DFT results

Compound & Space group & Method & Calculated density [g/cm³] & Average nearest-neighbour interatomic distance [Å] & Mean Zr-site bond distance (CN = 6) [Å] \\
\hline
KBiZr2O6 & Fm-3m & r²SCAN & 6.182 & 2.239 & 2.068 \\